| Compound | Space group | System | Method | Result | expt. |
|---|---|---|---|---|---|
| wurtzite SiC | - | - | PBEsol | isotropic shear modulus μ (Hill approximation) 185.3 GPa; polycrystalline Young's modulus (Hill) 434.9 GPa; C11 504.4 GPa; C12 110.0 GPa; C13 55.51 GPa | SiC (α (mainly 6H), P63mc): shear modulus 183 GPa (ceramic, pressureless sintered with B, residual graphite, density 3.163 g/cm3, ultrasonic wave speeds); SiC (α, P63mc): Young's modulus 466 GPa (ceramic, sintered, Hexoloy) |
| antifluorite Na2Se | Fm-3m | +1.5% uniaxial strain along [001] | rSCAN | strain energy 0.592 meV atom⁻¹; uniaxial stress (tension positive) 0.656 GPa | - |
| IrCuAl | P3m1, No. 156 | - | PBEsol | density 11.69 g/cm3; mean NN distance 2.539 angstrom; cell length a 2.758 angstrom; c lattice constant 6.097 angstrom; average distance from the Ir site to its 12 nearest neighbors 2.682 angstrom | - |
| AuInBi | P4/nmm, No. 129 | - | PBEsol | ΔEf -0.1 eV atom⁻¹ | - |